We ran HSE06 on Al2CrNb3Ge2 in #156 (remark: not the ground state) and found that its magnetic moment is 0.53 μ_B/atom.
We ran PBEsol on NiCo4RuTa4 in #123 (remark: doubtful) and found that its magnetic moment is 0.30 μ_B/atom.
When CrSrS2 in #129 is calculated with r²SCAN, the magnetic moment is 1.00 μ_B/atom.
We ran PBEsol on TaTiO4 in #36 and found that its magnetic moment is 0.17 μ_B/atom.
We ran PBEsol on Ga2CoFe5 in #55 (uniaxial strain ∥ [100]: -1.5%) and found that its magnetic moment is 1.63 μ_B/atom.
We ran r²SCAN on PdFe5Pt2 in #44 and found that its magnetic moment is 1.94 μ_B/atom.
When NiAs-type CrS (constrained to the TiS lattice) is calculated with LAK, the magnetic moment is 1.91 μ_B/atom.
We ran PBEsol on MnNi2As in P4/mmm (-2.4% biaxial strain in the (001) plane) and found that its magnetic moment is 0.00 μ_B/atom.
We ran r²SCAN on Al5IrNiCo2Ru in #38 and found that its magnetic moment is 0.08 μ_B/atom.
We ran LDA on Cu2PuSi2 in #139 and found that its magnetic moment is 0.00 μ_B/atom.
We ran PBEsol on MnAl in Pm-3m (spins tetrahedral) and found that its magnetic moment is 0.00 μ_B/atom.
We ran PBEsol on Mn7Os in I4/mmm and found that its magnetic moment is 0.12 μ_B/atom.